DFT results

Cs₄Pt₃S₅ (R3̄c, rhombohedral) by r²SCAN -> density 5.74 g cm⁻³, ΔE vs. competing phases 43 meV per atom, atomisation energy per atom 3.86 eV atom⁻¹